Computed values

HfO₂(001) (monoclinic, clean surface), C atom (in C5HF6O2; bonded to O and 2 C) of reacted hexafluoroacetylacetone (enol) (split into C5HF6O2 (on Hf and O) and H (on O)), surface coverage 0.95 nm⁻² by HSE06 ΔSCF on r2SCAN+rVV10 geometries (remark: not checked against measurements; the surface is metastable, as it has a lower form; other products may be lower) => XPS chemical shift of C 1s referenced to C bound to O and 2 C in gaseous Hhfac, with bond lengths to heavy atoms of 1.31, 1.36 and 1.52 Å -2.68 eV
uncoated GaN(101̄0) substrate, ordered monolayer of the phosphonic acid C18H39O3P (R-PO(OH)2 → RPO3H* + H*, R = octadecyl, H* on a surface anion), 1-molecule cell, 3.04 molecules/nm² by BEEF-vdW on rev-vdW-DF2 geometries (remark: not checked against measurements; protons moved, so the layer isn't quite the equation's product) => average reaction energy per adsorbate (uncoated surface and gas as reference, negative = favourable) -5.94 eV
*CH₂CCHCCH → *CH₂CCHCC + *H on NiAl(100) (Al-terminated) by harmonic transition-state theory on optB88-vdW//rev-vdW-DF2 (remark: the same calculation in rev-vdW-DF2 missed its lab check on barriers) => log10 of the forward rate coefficient in s⁻¹ at 200 °C 0.7, log10 of the forward rate coefficient in s⁻¹ at 300 °C 3.0, log10 of the forward rate coefficient in s⁻¹ at 400 °C 4.5, log10 k_b (s⁻¹ per site, unit coverages) at 300 °C 5.3, log10 of the fraction of gas-phase collisions with the surface that lead to reaction at 300 °C 0.0
hydroxylated hexagonal La2O3(0001), with 10.0 OH per nm², surface O atom (bonded to H and La, and to Al of the adsorbate; 0.2 Å above the adsorbate-free surface's top heavy atom) beside the adsorbed product of the step O-H* + O-AlMe2* → (O)2AlMe* + CH4 (earlier: AlMe3 monomer binds at O-H and loses Me as CH4), coverage 0.83 per nm² by PBEsol ΔSCF on r2SCAN+rVV10 geometries (remark: its lab check passed, but had no case like this; one of several forms of this termination; the surface is metastable, as it has a lower form; the substrate's O line converged slowly; the product may have lower forms; a little less sure, as it converged slowly) => O 1s relative binding energy (substrate line set to zero) 3.01 eV
As vacancy close to the GaAs(110)/HfO₂ interface, IF 1, upper (110) GaAs face against HfO₂, depth 5.0 Å in GaAs, NN: 4 Ga by hybrid DFT (HSE06) (remark: one site in one model; the defect moves or rebonds away from this site; this method missed its lab check) => U_eff (q = -1) 0.56 eV, U_eff (q = -2) -0.58 eV
hydroxylated (111)-oriented slab of bixbyite In₂O₃ with 3.4 bridged OH groups per nm², C atom (in C2H6Ga; bonded to 3 H and Ga; C-Ga 1.95 Å) of the adsorbed product of the step O-H* + GaMe3 → O-GaMe2* + CH4, surface coverage 0.56 nm⁻² by HSE06 ΔSCF on r2SCAN+rVV10 geometries (remark: its lab check passed, but had no case like this; the product may have lower forms) => binding energy E_b of the carbon 1s level with respect to the vacuum level of the surface without adsorbates (calibrated to one measured line) 287.72 eV
reaction Ni(Me-amd)2* → Ni(Me-amd)* + Me-amd* on Ni(111), Me-amd: N,N'-dimethylacetamidinate by harmonic transition-state theory on r2SCAN+rVV10//rev-vdW-DF2 (remark: the same calculation in rev-vdW-DF2 missed its lab check on barriers; the barrier may be too low, as DFT didn't follow the whole path) => log10 of the forward rate coefficient in s⁻¹ at 200 °C 7.2, log10 of the forward rate coefficient in s⁻¹ at 300 °C 8.7, log10 of the forward rate coefficient in s⁻¹ at 400 °C 9.7, log10 k_b (s⁻¹ per site, unit coverages) at 300 °C 6.1, log10 of the fraction of gas-phase collisions with the surface that lead to reaction at 300 °C 0.0
InAs (110) surface, otherwise clean, reaction C2H5* + H* → C2H6(g) (recombinative desorption) at two bonded surface atoms (In-C2H5 and As-H), in-plane supercell area 1.57 nm² by RPBE//r2SCAN+rVV10 (remark: not checked against measurements) => ΔE_rxn (separated products) -0.96 eV, reaction energy with products still adsorbed -0.80 eV, E_des (product) -0.16 eV
gas-phase ligand exchange MoO2(acac)2 + Al(CH3)3 → MoO2(acac)(CH3) + Al(acac)(CH3)2, acac: acetylacetonate by ωB97M-V//ωB97X-D3(BJ) => transmission coefficient κ (Eckart tunneling, highest TS, 100 °C) 1, transmission coefficient κ (Eckart tunneling, highest TS, 200 °C) 1, transmission coefficient κ (Eckart tunneling, highest TS, 300 °C) 1, transmission coefficient κ (Eckart tunneling, highest TS, 400 °C) 1
wurtzite AlN (space group P63mc), C on N's site next to a vacancy of N, charge +3, Cs symmetry by PBEsol at r2SCAN's lattice => ⟨d(C–Al)⟩ over 2 Al neighbors of the defect C 1.911 Å
MgO, aluminum-on-magnesium substitution complexed with a lithium-on-magnesium substitution, lowest-energy configuration for each charge state by DFT (r2SCAN) (remark: not checked against measurements) => lowest principal elastic dipole moment at charge 0 (positive sign: defect expands the lattice) -5.8 eV, intermediate principal elastic dipole component, charge 0 (sign convention: positive = expansive) -4.7 eV, largest principal value of the elastic dipole tensor in charge state 0 (positive for lattice expansion) -4.6 eV
anatase TiO₂ (101) (bulk I41/amd, free-standing slab, 6 cation layers), 1 Hf_Ti in a bare 2×1 cell of 39 Å², dopants in the first subsurface cation layer by one-shot HSE06 on r2SCAN+rVV10 orbitals and geometries (remark: not checked against measurements) => solution energy (taking up monoclinic HfO2 and giving off rutile TiO2) 0.414 eV per Hf
h-BN, carbon-on-boron substitution complexed with a carbon-on-nitrogen substitution, at the measured lattice, charge -1, spin 1/2, about C2v symmetry, nucleus: C with 1 C at 1.40 Å and 2 B at 1.48 Å, part of the defect, 1.4 Å from the atom with the most spin by r2SCAN on HSE06 geometries (remark: in a test radical the isotropic part was over 25% off the all-electron value) => ¹³C isotropic hyperfine parameter a_iso -27.4 MHz, axial component b of the carbon-13 hyperfine tensor (A∥ = a + 2b) 1.38 MHz
non-crystalline In–Ga–Zn oxide with [In]:[Ga]:[Zn] = 2:1:2, In atom (neighbours O at 2.02, 2.08, 2.08 and 2.09 Å; nearest metal Ga at 3.17 Å; 6.15 Å from the defect) at an O vacancy holding one H (charge 0; as H on metal; the missing O was bonded to 2 In and 1 Ga; nearest metals Ga at 1.6 Å, In at 1.7 Å, Ga at 3.3 Å, In at 3.4 Å and Zn at 3.5 Å) by DFT (r2SCAN) (remark: not checked against measurements; a learned potential made the glass; it may ionize in a larger cell; this method's Ga and In couplings were 30 to 70% too small in two measured radicals; the isotropic part lacks core polarization; this form is never the stable one in HSE06) => isotropic hyperfine constant A_iso of ¹¹⁵In 44.3 MHz, principal value of A(¹¹⁵In) with the smallest magnitude 43.4 MHz, middle eigenvalue of the In-115 hyperfine matrix (ordered by magnitude) 43.5 MHz, largest-magnitude principal value of the ¹¹⁵In hyperfine tensor 46.0 MHz
4H-SiC(112̄0) with an overlayer of SiO₂, C atom (bonded to 3 Si at 1.77 to 1.78 Å; 2.1 Å from the defect's centre; 6.7 Å into the 4H-SiC from the other interface) at a Si vacancy (charge -3; spin moment 1 μB; 6.8 Å into the 4H-SiC from the interface) in a stack by r2SCAN ΔSCF on HSE06 geometries (remark: atoms' shifts narrowly missed their lab check; one small model of the interface; the mean of any spin-split line) => E_B(C 1s, with defect) − E_B(C 1s, same atom without defect) -3.07 eV
polar orthorhombic (Pca21) HfO2 with Y on 3.12% of the cation sites and H on 1.56% of the anion sites, stress-free, one quasi-random Hf31YO63H cell, uniform polarization reversal with oxygen crossing the cation planes, through Pbcm by DFT (LDA) (remark: the same calculation in r2SCAN+rVV10 missed its lab check; real films switch at far lower fields) => E_c,int from the path's maximum slope, forward direction 17.9 MV/cm, intrinsic coercive field from the maximum slope of the switching path, backward 17.9 MV/cm
gaseous HfF4(PMe3), name: tetrafluoro(trimethylphosphine)hafnium by binary-encounter-Bethe (BEB) theory on G0W0 levels//ωB97X-D3(BJ) (remark: not checked against measurements) => electron-impact TICS at 100 eV 20.5 Å², electron-impact TICS at 200 eV 17.3 Å², electron-impact TICS at 500 eV 10.7 Å², electron-impact TICS at 1000 eV 6.62 Å²
4H-SiC (space group P63mc), Sc on Si's site next to a vacancy of C, 4H polytype, charge 0, spin 1/2, on the hexagonal site of C and the quasi-cubic site of Si, about Cs symmetry, nucleus: Si with 4 C at 1.88 to 1.89 Å, 3.01 Å from the atom with the most spin, mean of 2 alike by DD-PBE0 on HSE06 geometries => spin-up minus spin-down electron count in the atom's Voronoi cell 0.012 electrons
Ge substituting for Ta in amorphous Ni₅₀Ta₅₀, unweighted average over sites by RPBE on r2SCAN geometries (remark: not checked against measurements; a learned potential made the glass; only 2 sites gave a value; sites were chosen for an easy hop of the host's atom) => binding energy to a neighboring Ta vacancy (positive = attractive) 0.05 eV, ΔE‡ for the hop into a neighboring Ta vacancy 0.34 eV
Cl2 adsorbed on bare GaAs(110), coverage 0.74 per nm², reacted: split into Cl (on As) and Cl (on Ga), 1 Cl-Cl bond opened by ωB97M-V//r2SCAN+rVV10 (remark: the same calculation in r2SCAN+rVV10 missed its lab check; other products may be lower) => adsorption energy of the reacted state relative to the gas-phase molecule (negative if exothermic) -3.36 eV
C substituting for Si at the coincidence interface of tetragonal MoSi2(110) with Ru(0001), one solute atom per 1.24 nm², matched at 7:19 surface cells, rotated by 4.2°, Ru strained by 1.6% and 1.3% by DFT (r2SCAN) (remark: not checked against measurements; an idealized interface, with no sites tried inside the Ru; the conductor would break within itself first) => energy to move a solute from a substitutional site in bulk MoSi₂ to the MoSi₂ fracture surface (negative if bound) -1.58 eV
free-standing Hf₀.₅Zr₀.₅O₂ slab (parent phase: polar orthorhombic Pca21, orientation: (010), cation layers: 2), polar axis along c, alternating Hf and Zr planes, clean surfaces by r2SCAN+rVV10 (remark: not checked against measurements; it may have no barrier to the lower form; only metastable; the k-mesh can miss a band edge) => χ (mean of both faces) 3.23 eV
gas-phase dissociative ionization e⁻ + Zr(NMe2)(OH)2 → Zr(OH)2 + NMe2⁺ (rearranged) + 2 e⁻ by PBE0-D3(BJ)//ωB97X-D3(BJ) (remark: not checked against measurements; a ground state's spin is unsure) => reaction threshold energy from thermochemistry at 0 K 9.81 eV
non-crystalline In–Ga–Zn oxide with [In]:[Ga]:[Zn] = 2:3:1, In atom (bonded to 6 O; 2.92 Å from the defect) at interstitial H (charge +1; as a hydroxyl; nearest metals Ga at 2.3 Å, In at 2.6 Å, In at 2.7 Å, In at 2.9 Å and In at 2.9 Å) by LAK on r2SCAN geometries (remark: such values missed their lab check, which had only other elements; a learned potential made the glass) => nuclear quadrupole interaction constant C_Q(¹¹⁵In) -205 MHz